First-principles data

With harmonic transition-state theory on r2SCAN+rVV10//rev-vdW-DF2, we obtain for the reaction Ru(Me-amd)2(CO)2* → Ru(Me-amd)2(CO)* + CO* on Ru(10-15) precovered with 1.8 Me-amd per nm² (1.69 nm² cell, Me-amd: N,N'-dimethylacetamidinate) (remark: the same calculation in rev-vdW-DF2 missed its lab check on clean surfaces' barriers; any barrier to entering the layer is left out; may be too fast, as any rise to the separated fragments isn't counted) a log10 of the reactive uptake coefficient at 300 °C, excluding site blocking by the layer of 0.0.